gas-phase abstraction MoCp2Cl2 + SiCl3 → MoCp2Cl + SiCl4 by ωB97X-D3(BJ) -> ΔS of reaction at 1 bar and 298 K -22.6 J/(mol K), change in zero-point energy on reaction -2.1 kJ/mol